First-principles data

Calculations on tricarbonyl(1,3-cyclohexadiene)ruthenium adsorbed on a full inhibitor layer of aniline (bound by aniline → C6H6N* + ½ H2; 4.5 per nm²) on clean TiN(100) (1.78 nm² slab cell, gas phase at 10 Pa) with transition-state theory on optB88-vdW//r2SCAN+rVV10 (remark: not checked against measurements; with estimated vibrations) yield a log10(equilibrium coverage) of the molecularly adsorbed species at 250 °C, as a fraction of sites and with reactions neglected of -9.0.
With transition-state theory on rev-vdW-DF2//r2SCAN+rVV10, we obtain for the reaction Si-H* + RuO4 → Si-(RuO4·H)* on (101) face of α-cristobalite (SiO$_2$) bearing 4.9 silicon–hydrogen bonds per square nanometer (1.63 nm² slab cell, gas phase at 10 Pa) (remark: this method missed its lab check on sticking probabilities; a lower, reacted state exists) an Arrhenius activation energy for reaction from the adsorbed state (250 °C) of 0.34 eV, a decadic logarithm of the rate coefficient in s⁻¹ for reaction out of the adsorbed state at 250 °C of 8.7, a base-10 logarithm of the reverse rate coefficient in s⁻¹ at 250 °C of -13.7 and a log10 of the reaction probability per impingement at T = 250 °C of -5.1.
With r2SCAN+rVV10, we obtain for the reaction HfCp(NMe2)3 → Hf(C5H5)(NMe2)2* + NMe2* (HfCp(NMe2)3 = (cyclopentadienyl)tris(dimethylamido)hafnium) on clean NiAl(110) (supercell area of 0.92 nm²) (remark: crowded by its periodic images; the saddle may be that of another motion) a d$_{TS}$(Hf–N) of the bond cleaved in the reaction of 3.45 angstrom and a lower bound on the imaginary frequency of the transition state of 81 cm^-1.
With optB88-vdW//r2SCAN+rVV10, we obtain for the reaction C2H5S* → C2H5* + S* at a full inhibitor layer of diethyl disulfide (bound by Et2S2 → 2 C2H5S*; 2.5 per nm²) on Ru (0001), bare (supercell area of 1.57 nm²) (remark: r2SCAN+rVV10 missed its lab check on layers' densities and losses) an activation barrier of 0.52 eV.
Calculations on bis(ethylcyclopentadienyl)ruthenium adsorbed on a full inhibitor layer of (dimethylamino)trimethylsilane (bound by SiMe3(NMe2) + H* → SiC3H9* + C2H7N; 3.3 per nm²), less one molecule per cell, on Si0.5Ge0.5(100), with OH on each dimer's Si and H on its Ge, on alternate sides of the row (1.22 nm² cell) with r2SCAN+rVV10 (remark: one random arrangement of the alloy) yield a minimum interatomic distance between Ru of the adsorbed molecule and H of the substrate surface of 2.83 angstrom and a vertical distance of the precursor's Ru above the undisturbed layer's highest heavy atom of 0.7 angstrom.
With transition-state theory on optB88-vdW//r2SCAN+rVV10, we obtain for MoO2Cl2 adsorbed on a full inhibitor layer of 3-hexyne (bound by hexyne + H* → C6H11*; 2.8 per nm²), less one molecule per cell, on wurtzite CoO(0001) with 5.7 bridging OH per nm² (a model of cobalt's native oxide) (1.40 nm² cell) (remark: not checked against measurements; this method nearly closes the oxide's gap; with estimated vibrations) an Arrhenius E$_a$ for molecular desorption at 400 °C of 2.12 eV, a log10 of the molecular desorption rate constant in s⁻¹ at 250 °C of -2.7, a log10 of the molecular desorption rate constant in s⁻¹ at 400 °C of 1.8 and a log10 of the molecular desorption rate constant in s⁻¹ at 550 °C of 4.7.
With transition-state theory on optB88-vdW//r2SCAN+rVV10, we obtain for tricarbonyl(cycloheptatriene)molybdenum adsorbed on a full inhibitor layer of aniline (bound by aniline → C6H6N* + ½ H2; 2.7 per nm²), less one molecule per cell, on W (110), bare (supercell area of 1.48 nm²) (remark: not checked against measurements; with estimated vibrations) an Arrhenius E$_a$ for molecular desorption at 250 °C of 1.39 eV, a log10 of the molecular desorption rate constant in s⁻¹ at 150 °C of 5.1, a log10 of the molecular desorption rate constant in s⁻¹ at 250 °C of 8.3 and a log10 of the molecular desorption rate constant in s⁻¹ at 350 °C of 10.4.
With optB88-vdW//r2SCAN+rVV10, we obtain for tricarbonyl(1,3-cyclohexadiene)ruthenium adsorbed on OH-terminated a-WO$_3$ (4.1 OH/nm²) as a model for tungsten native oxide (supercell area of 1.46 nm²) (remark: not checked against measurements; one patch of a glass that a learned potential made) a molecular adsorption energy (negative if bound) of -0.90 eV.
Calculations on the reaction [C5H7O2]* + Hf(MeCp)2Me2 → Me* + [C5H7O2]Hf(MeCp)2Me* (Hf(MeCp)2Me2 = dimethylbis(methylcyclopentadienyl)hafnium) at a full inhibitor layer of acetylacetone (enol) (bound by Hacac + OH* → C5H7O2* + H2O; 3.3 per nm²) on a-HfO$_2$ with a surface OH coverage of 6.7 per nm² (1.19 nm² slab cell, gas phase at 10 Pa) with transition-state theory on r2SCAN+rVV10 (remark: not checked against measurements; from a constrained structure, not a true saddle; one patch of a glass that a learned potential made; with estimated vibrations) yield an Arrhenius activation energy for reaction from the adsorbed state (250 °C) of 2.91 eV, a log10 of the forward prefactor in s⁻¹ at 250 °C, with the adsorbed state as the initial state of 11.3, a decadic logarithm of the rate coefficient in s⁻¹ for reaction out of the adsorbed state at 250 °C of -16.7 and a log10 of the reaction probability per impingement at T = 250 °C of -29.4.
With transition-state theory on optB88-vdW//r2SCAN+rVV10, we obtain for the reaction Ru(PhEt)(Et-chd) → Ru(PhEt)* + Et-chd* (Ru(PhEt)(Et-chd) = (1-ethyl-1,4-cyclohexadiene)(ethylbenzene)ruthenium) at a full inhibitor layer of acetylacetone (enol) (bound by Hacac → C5H7O2* + ½ H2; 2.7 per nm²) on bare Cu(111) (1.48 nm² cell, gas at 10 Pa) (remark: not checked against measurements; a spectator ligand has slipped on or left its metal; an unconfirmed saddle; the inhibitors move aside, over an unknown barrier; with estimated vibrations) a decadic logarithm of the rate coefficient in s⁻¹ for reaction out of the adsorbed state at 250 °C of -8.0.
Calculations on the reaction MoF6 → MoF4* + F* + F* (in which further bonds part too) on clean WC(0001) (W-terminated) (0.88 nm² slab cell, gas phase at 10 Pa) with transition-state theory on rev-vdW-DF2//r2SCAN+rVV10 (remark: this method missed its lab check on sticking probabilities; a higher saddle may lie on the way; an upper limit; no saddle was found; other bonds change too) yield a log10 of the site-normalized net reaction rate in s⁻¹ at 150 °C, with competing channels neglected of 4.2, a log10 of the site-normalized net reaction rate in s⁻¹ at 250 °C, with competing channels neglected of 4.2, a log10 of the site-normalized net reaction rate in s⁻¹ at 350 °C, with competing channels neglected of 4.2 and a log10 of the site-normalized net reaction rate in s⁻¹ at 450 °C, with competing channels neglected of 4.1.
With transition-state theory on optB88-vdW//r2SCAN+rVV10, we obtain for the reaction Ta(NMe2)5 → Ta(NMe2)4* + NMe2* (Ta(NMe2)5 = pentakis(dimethylamido)tantalum) at a full inhibitor layer of aniline (bound by aniline → C6H6N* + ½ H2; 3.9 per nm²), less one molecule per cell, on clean distorted cubic-phase TaN(100) (1.54 nm² slab cell, gas phase at 10 Pa) (remark: not checked against measurements; a product has no bond to the surface, and might desorb; from a constrained structure, not a true saddle; its electronic state is in doubt; the ideal slab's distortion is peculiar to this cell; with estimated vibrations) a base-10 logarithm of the reverse rate coefficient in s⁻¹ at 250 °C of -2.7.
Calculations on the initial uptake of (1-ethyl-1,4-cyclohexadiene)(ethylbenzene)ruthenium with no inhibitor on bare Ru(0001) versus amorphous Si2N2O with 1.7 NH2, 3.4 OH and 3.4 NH per nm² (precursor at 10 Pa) with transition-state theory on optB88-vdW//r2SCAN+rVV10 (no better than guessing on published processes) (remark: r2SCAN+rVV10 missed its lab check on sticking probabilities; first steps on ideal surfaces, not a film's selectivity; one patch of a glass that a learned potential made; the limits are for a further step that takes 1 s or no time; the slab has a lower form; this approach missed its lab check on selectivity; uptake on Ru(0001) may be too high; uptake on Si2N2O may be too low) yield a lower limit of log10 of the uptake-rate ratio Ru(0001)/Si$_2$N$_2$O at 150 °C of 10.4, a lower limit of log10 of the uptake-rate ratio Ru(0001)/Si$_2$N$_2$O at 250 °C of 9.8, a lower limit of log10 of the uptake-rate ratio Ru(0001)/Si$_2$N$_2$O at 350 °C of 9.3, an upper end of the range of log10(rate on Ru(0001) / rate on Si$_2$N$_2$O) for uptake at 150 °C of 13.9, an upper end of the range of log10(rate on Ru(0001) / rate on Si$_2$N$_2$O) for uptake at 250 °C of 15.1 and an upper end of the range of log10(rate on Ru(0001) / rate on Si$_2$N$_2$O) for uptake at 350 °C of 15.9.
Calculations on the reaction C6H11O* + H2 → C6H12O + H* at a full inhibitor layer of 3-hexyne (bound by hexyne + H* → C6H11*; 2.7 per nm²) on amorphous MoO$_3$, OH coverage 4.1 nm⁻² (native MoOx model) (1.46 nm² slab cell, gas phase at 10 Pa) with transition-state theory on HSE06-D3(BJ)//r2SCAN+rVV10 (remark: r2SCAN+rVV10 missed its lab check on layers' densities and losses; one patch of a glass that a learned potential made; the loss may only thin the layer; with estimated vibrations) yield a log10 of the site-normalized net reaction rate in s⁻¹ at 150 °C, with competing channels neglected of -24.2, a log10 of the site-normalized net reaction rate in s⁻¹ at 250 °C, with competing channels neglected of -18.9, a log10 of the site-normalized net reaction rate in s⁻¹ at 350 °C, with competing channels neglected of -15.3 and a log10 of the site-normalized net reaction rate in s⁻¹ at 450 °C, with competing channels neglected of -12.7.
Calculations on the reaction Ru(EtCp)(dmpd) → C14H19Ru* + H* (by C-H scission; Ru(EtCp)(dmpd) = (2,4-dimethylpentadienyl)(ethylcyclopentadienyl)ruthenium) on clean (001) surface of C54-TiSi$_2$ (1.57 nm² slab cell, gas phase at 10 Pa) with transition-state theory on r2SCAN+rVV10 (remark: this method missed its lab check on sticking probabilities; a higher saddle may lie on the way; the slab has a lower form; with estimated vibrations) yield a log10 of the reaction probability per impingement at T = 250 °C of 0.0.
Calculations on the reaction RuCpEt(CO)2 → Ru(C5H5)Et(CO)* + CO* (RuCpEt(CO)2 = dicarbonyl(cyclopentadienyl)(ethyl)ruthenium) on Co (0001), bare (supercell area of 0.84 nm²) with r2SCAN+rVV10 (remark: this method missed its lab check on barriers) yield an E$_a$ from the adsorbed state of 0.14 eV and an E$_{TS}$ − E(separated reactants) of -2.15 eV.